Computed values

When a zinc monovacancy (V_Zn) in zinc-blende ZnTe (net spin 1 μB at charge -1 and 0 μB at charge -2) is calculated with DD-r²SCAN (remark: from an extrapolated curve; such barriers missed their lab check, and real ones can be far lower), the classical activation energy for hole capture at charge -2, from the CC diagram is 0.53 eV and the ΔEb for h⁺ capture (Marcus), initial charge state -2 is 0.32 eV.
We ran DFT (r2SCAN) on an osmium atom occupying an indium lattice site (Os_In) in bixbyite In2O3 (Ia-3) (on the In site with 6 O neighbours at a mean 2.19 Å, net spin 2 μB at charge +3 and 3 μB at charge +2, in a metastable form at charge +2) (remark: the host also self-traps holes; such barriers missed their lab check, and real ones can be far lower) and found that its classical activation energy for hole capture at charge +2, from the CC diagram is 0.03 eV and its ΔEb for h⁺ capture (Marcus), initial charge state +2 is 0.04 eV.
We ran DFT (r2SCAN) on Sr on Ga's site in beta-Ga2O3 (C2/m) (on the Ga site with 6 O neighbours at a mean 2.00 Å, net spin 1 μB at charge 0 and 0 μB at charge -1) (remark: the same atoms are lower as another defect; such barriers missed their lab check, and real ones can be far lower) and found that its electron capture barrier Eb (classical, CCD, initial charge state q = 0) is 0.40 eV.
When N on O's site next to a vacancy of O in monoclinic HfO2 (P21/c) (on the O site with 3 Hf neighbours at a mean 2.08 Å and the O site with 3 Hf neighbours at a mean 2.08 Å, net spin 0 μB at charge +3 and 1 μB at charge +2, in a metastable form at charge +3) is calculated with hybrid DFT (HSE06) (remark: a lower electronic state was found; one charge is never the lowest (negative U); the carrier changes its orbital on the way; one vibration describes it poorly; from an extrapolated curve; such barriers missed their lab check, and real ones can be far lower), the electron capture barrier Eb (classical, CCD, initial charge state q = +3) is 0.01 eV.
We ran hybrid DFT (HSE06) on interstitial potassium neighboring a carbon atom occupying an oxygen lattice site (K_i–C_O) in low quartz (SiO2) (net spin 1 μB at charge 0 and 0 μB at charge -1) (remark: from an extrapolated curve; such barriers missed their lab check, and real ones can be far lower) and found that its classical activation energy for hole capture at charge -1, from the CC diagram is 2.17 eV.
We ran hybrid DFT (HSE06) on a chlorine atom occupying a carbon lattice site (Cl_C) in beta-SiC (net spin 0 μB at charge +3 and 1 μB at charge +2) (remark: from an extrapolated curve; such barriers missed their lab check, and real ones can be far lower) and found that its electron capture barrier Eb (classical, CCD, initial charge state q = +3) is 0.92 eV.
When a silver atom occupying a silicon lattice site (Ag_Si) in zinc-blende Si0.5Ge0.5 (an ordered alloy, net spin 2 μB at charge -1 and 1 μB at charge -2) is calculated with DD-r²SCAN (remark: the spin is unsure; the carrier changes its orbital on the way; from an extrapolated curve; such barriers missed their lab check, and real ones can be far lower), the electron capture barrier Eb (classical, CCD, initial charge state q = -1) is 0.09 eV and the classical activation energy for hole capture at charge -2, from the CC diagram is 1.72 eV.
When a nitrogen monovacancy neighboring a germanium atom occupying an aluminum lattice site (V_N–Ge_Al) in w-AlN (net spin 0 μB at charge -2 and 1 μB at charge -3) is calculated with hybrid DFT (HSE06) (remark: such barriers missed their lab check, and real ones can be far lower), the electron capture barrier Eb (classical, CCD, initial charge state q = -2) is 0.01 eV and the ΔEb for e⁻ capture (Marcus), initial charge state -2 is 0.00 eV.
When Mg on B's site in BN (F-43m) (net spin 1 μB at charge 0 and 0 μB at charge -1) is calculated with hybrid DFT (HSE06) (remark: from an extrapolated curve; such barriers missed their lab check, and real ones can be far lower), the classical activation energy for hole capture at charge -1, from the CC diagram is 0.07 eV and the ΔEb for h⁺ capture (Marcus), initial charge state -1 is 0.03 eV.
We ran DFT (r2SCAN) on a copper atom occupying a magnesium lattice site (Cu_Mg) in cubic MgO (Fm-3m) (net spin 1 μB at charge 0 and 0 μB at charge -1) (remark: such barriers missed their lab check, and real ones can be far lower) and found that its electron capture barrier Eb (classical, CCD, initial charge state q = 0) is 0.34 eV, its ΔEb for e⁻ capture (Marcus), initial charge state 0 is 0.32 eV and its ΔEb for h⁺ capture (Marcus), initial charge state -1 is 0.63 eV.
When a substitutional sulfur impurity neighboring a substitutional platinum impurity (S_Si–Pt_Si) in c-Si (net spin 1 μB at charge +1 and 2 μB at charge 0) is calculated with HISS (remark: the spin is unsure; from an extrapolated curve; such barriers missed their lab check, and real ones can be far lower), the electron capture barrier Eb (classical, CCD, initial charge state q = +1) is 0.46 eV and the classical activation energy for hole capture at charge 0, from the CC diagram is 0.87 eV.
We ran HISS on interstitial hydrogen neighboring a sulfur atom occupying a nitrogen lattice site (H_i–S_N) in α-GaN (net spin 0 μB at charge +2 and 1 μB at charge +1) (remark: one charge is never the lowest (negative U); the pair isn't bound at some charges; such barriers missed their lab check, and real ones can be far lower) and found that its classical activation energy for hole capture at charge +1, from the CC diagram is 2.05 eV.
When a scandium atom occupying an yttrium lattice site (Sc_Y) in cubic Y2O3 (Ia-3) (on the Y site with 6 O neighbours at a mean 2.28 Å, net spin 0 μB at charge 0 and 1 μB at charge -1) is calculated with HISS (remark: from an extrapolated curve; such barriers missed their lab check, and real ones can be far lower), the electron capture barrier Eb (classical, CCD, initial charge state q = 0) is 0.22 eV and the ΔEb for e⁻ capture (Marcus), initial charge state 0 is 0.22 eV.
We ran DFT (r2SCAN) on a nitrogen atom occupying an oxygen lattice site (N_O) in hexagonal La2O3 (net spin 1 μB at charge +2 and 0 μB at charge +1) (remark: one charge is never the lowest (negative U); such barriers missed their lab check, and real ones can be far lower) and found that its electron capture barrier Eb (classical, CCD, initial charge state q = +2) is 0.86 eV and its ΔEb for e⁻ capture (Marcus), initial charge state +2 is 0.66 eV.
When Ru on Zn's site in wurtzite ZnO (P63mc) (net spin 5 μB at charge +1 and 4 μB at charge 0) is calculated with DD-r²SCAN (remark: such barriers missed their lab check, and real ones can be far lower), the electron capture barrier Eb (classical, CCD, initial charge state q = +1) is 0.01 eV, the ΔEb for e⁻ capture (Marcus), initial charge state +1 is 0.01 eV, the classical activation energy for hole capture at charge 0, from the CC diagram is 1.07 eV and the ΔEb for h⁺ capture (Marcus), initial charge state 0 is 0.98 eV.
When interstitial hydrogen neighboring an aluminum atom occupying a zirconium lattice site (H_i–Al_Zr) in ordered Hf0.5Zr0.5O2 (Pc) (net spin 0 μB at charge 0 and 1 μB at charge -1) is calculated with DD-r²SCAN (remark: one charge is never the lowest (negative U); from an extrapolated curve; such barriers missed their lab check, and real ones can be far lower), the electron capture barrier Eb (classical, CCD, initial charge state q = 0) is 0.05 eV and the ΔEb for e⁻ capture (Marcus), initial charge state 0 is 0.06 eV.
We ran hybrid DFT (HSE06) on a nickel atom occupying a germanium lattice site (Ni_Ge) in rutile GeO2 (P42/mnm) (net spin 1 μB at charge -1 and 2 μB at charge -2) (remark: such barriers missed their lab check, and real ones can be far lower) and found that its electron capture barrier Eb (classical, CCD, initial charge state q = -1) is 0.05 eV, its ΔEb for e⁻ capture (Marcus), initial charge state -1 is 0.06 eV and its ΔEb for h⁺ capture (Marcus), initial charge state -2 is 0.30 eV.
When a vacancy of N next to interstitial H in β-Si3N4 (P63/m) (on the N site with 3 Si neighbours at a mean 1.73 Å, net spin 0 μB at charge 0 and 1 μB at charge -1, in a metastable form at charge -1) is calculated with DD-r²SCAN (remark: one charge is never the lowest (negative U); such barriers missed their lab check, and real ones can be far lower), the electron capture barrier Eb (classical, CCD, initial charge state q = 0) is 0.21 eV and the ΔEb for e⁻ capture (Marcus), initial charge state 0 is 0.14 eV.
We ran DD-r²SCAN on a tungsten atom occupying an aluminum lattice site (W_Al) in α-Al2O3 (net spin 3 μB at charge 0 and 2 μB at charge -1) (remark: a lower state was found; such barriers missed their lab check, and real ones can be far lower) and found that its electron capture barrier Eb (classical, CCD, initial charge state q = 0) is 0.08 eV and its ΔEb for e⁻ capture (Marcus), initial charge state 0 is 0.04 eV.
We ran DD-r²SCAN on a selenium atom occupying an oxygen lattice site (Se_O) in monoclinic ZrO2 (on the O site with 3 Zr neighbours at a mean 2.09 Å, net spin 1 μB at charge +1 and 0 μB at charge 0) (remark: it has rearranged away from the named sites; one charge is never the lowest (negative U); from an extrapolated curve; such barriers missed their lab check, and real ones can be far lower) and found that its electron capture barrier Eb (classical, CCD, initial charge state q = +1) is 1.04 eV.
We ran hybrid DFT (HSE06) on a copper atom occupying a titanium lattice site (Cu_Ti) in rutile (TiO2) (net spin 3 μB at charge 0 and 2 μB at charge -1) (remark: the same atoms are lower as another defect; depends on the cell's size; the host also self-traps holes; from an extrapolated curve; such barriers missed their lab check, and real ones can be far lower) and found that its classical activation energy for hole capture at charge -1, from the CC diagram is 0.14 eV and its ΔEb for h⁺ capture (Marcus), initial charge state -1 is 0.12 eV.
We ran DFT (r2SCAN) on interstitial oxygen neighboring a gallium antisite on the zinc site (O_i–Ga_Zn) in monoclinic ZnGaInO4 (P2/m) (with its cations ordered, net spin 1 μB at charge 0 and 0 μB at charge -1) (remark: one charge is never the lowest (negative U); from an extrapolated curve; such barriers missed their lab check, and real ones can be far lower) and found that its classical activation energy for hole capture at charge -1, from the CC diagram is 0.00 eV.
We ran DD-r²SCAN on a substitutional nitrogen impurity neighboring a substitutional boron impurity (N_Ge–B_Ge) in Ge-I (net spin 0 μB at charge 0 and 1 μB at charge -1) (remark: the pair isn't bound at some charges; from an extrapolated curve; such barriers missed their lab check, and real ones can be far lower) and found that its classical activation energy for hole capture at charge -1, from the CC diagram is 0.39 eV.
We ran hybrid DFT (HSE06) on a carbon atom occupying an oxygen lattice site (C_O) in tetragonal rutile SnO2 (net spin 1 μB at charge +3 and 0 μB at charge +2) (remark: it has rearranged away from the named sites; the same atoms are lower as another defect; one vibration describes it poorly; such barriers missed their lab check, and real ones can be far lower) and found that its classical activation energy for hole capture at charge +2, from the CC diagram is 0.03 eV.
When interstitial hydrogen (H_i) in cubic ZnS (net spin 1 μB at charge 0 and 0 μB at charge -1) is calculated with hybrid DFT (HSE06) (remark: one charge is never the lowest (negative U); such barriers missed their lab check, and real ones can be far lower), the electron capture barrier Eb (classical, CCD, initial charge state q = 0) is 0.29 eV, the ΔEb for e⁻ capture (Marcus), initial charge state 0 is 0.16 eV and the ΔEb for h⁺ capture (Marcus), initial charge state -1 is 0.15 eV.